Calculated properties

compound, space group, case, theory, remark, surface energy [J/m^2]
Sr2TiSnO6(100) surface, I4/m, film 11.2 angstroms in thickness, SCAN, doubtful: it includes the strain energy of another functional's geometry, 1.31
HfZrN, Pmn21, "(100) surface, 8.2 Å film", PBE, -, 2.25
TiNb2CN2(110) surface, I4mm, film 6.6 angstroms in thickness, rev-vdW-DF2, doubtful: it includes the strain energy of another functional's geometry, 1.73
YScN2(110) surface, P4/mmm, film 21.3 angstroms in thickness, r2SCAN, doubtful: it includes the strain energy of another functional's geometry, 1.08
TaNbRu2(110) surface, P4/mmm, film 8.5 angstroms in thickness, PBEsol, -, 2.65
CaCo2Ge2, I4/mmm, "(101) surface, 3.7 Å film", PBE, -, 1.38
WMoGeSi3(110) surface, P4mm, film 9.1 angstroms in thickness, PBEsol, -, 2.32
MoN, P63/mmc, "(10-10) surface, 12.3 Å film", PBE, doubtful: it includes the strain energy of another functional's geometry, 2.10